GFN1-xTB (tight binding) gives 4H-germanium (input structure in space group P63/mmc) an energy relative to the diamond structure of 6.37 meV/atom.